Computed values

## CuPd9Ta2 (P4/mmm, No. 123)
r²SCAN results
mean interband ε2 from 800 to 2500 nm: 28

## rock salt HoSe
r²SCAN results
mean interband ε2 from 800 to 2500 nm: 2.3

## Zn2MgCa5 (I4/mcm, No. 140)
r²SCAN results
mean interband ε2 from 800 to 2500 nm: 29

## SnMn2CrN (P4/mmm, No. 123)
r²SCAN results
mean interband ε2 from 800 to 2500 nm: 36

## Pt2ScLa (Amm2, No. 38)
r²SCAN results
mean interband ε2 from 800 to 2500 nm: 28

## Ag8Al3 (C2/m)
r²SCAN results
mean interband ε2 from 800 to 2500 nm: 18

## Ir2RuCo (I4/mmm, No. 139)
r²SCAN results
mean interband ε2 from 800 to 2500 nm: 59

## SnZn2Rh4Zr (P4/mmm, No. 123)
r²SCAN results
mean interband ε2 from 800 to 2500 nm: 30

## Ba2Sc2Bi2S (I4/mmm)
r2SCAN+rVV10 results
mean interband ε2 from 800 to 2500 nm: 9.9

## PtRhBa (Imma, No. 74)
r²SCAN results
mean interband ε2 from 800 to 2500 nm: 33

## In3Pd2IrY3 (P-62m, No. 189)
r²SCAN results
mean interband ε2 from 800 to 2500 nm: 34

## GaZnBa (P-1, No. 2)
r²SCAN results
mean interband ε2 from 800 to 2500 nm: 20